DFT results

Compound	Case	Method	Remark	Distance from the attacked Si to the leaving C [Å]	Distance from the attacked Si to the molecule's Cl [Å]	Distance from the molecule's Cl to the transferred H [Å]	Distance from the leaving C to the transferred H [Å]
a-SiC:H with 42 at.% H (modeled as Si₄₀C₄₄H₆₀)	reaction Si-C + HCl → Si-Cl + H-C of one molecule with one Si-C bond, at one 1.9 Å bond picked for a low transition state, with the attacked Si bonded to 4 C, and the leaving C to 4 Si at angles of 84°, 104° and 136° to the bond, in the product	r²SCAN+rVV10	the glass is a bond-switching model	3.07	2.18	2.23	1.09